Calculations on an O atom (bonded to 2 In and 1 Ga at 1.81 to 2.20 Å) in indium gallium oxide (amorphous, 2 In per 1 Ga) (non-defective cell, melt-quench realization 5) with HSE06 on r2SCAN geometries (remark: such values missed their lab check; a learned potential made the glass) yield a quadrupole coupling C_Q of ¹⁷O of 5.78 MHz.
Calculations on the reaction Ge-O + HBr → Ge-Br + H-O of one molecule with one Ge-O bond in amorphous phase of GeO2 (local geometry of one site selected for a low transition state: Ge–O 1.74 Å, Ge–O–Ge 131°, 4 O nearest neighbours at the attacked Ge, 2 Ge at the leaving O) with PBE0-D3(BJ) on r2SCAN+rVV10 geometries (remark: a learned potential made the glass; the attacked bond doesn't fully break; a higher saddle may lie on the way) yield a calculated gap of the cell at Γ (at the transition state) of 4.11 eV.